| Crystal | Space group | System | Theory | Remark | Surface energy [J/m2] |
|---|---|---|---|---|---|
| MgAgCu2 | I4/mmm | (100) surface, 3.8 Å film | SCAN+rVV10 | doubtful: it includes the strain energy of another functional's geometry | 1.3 |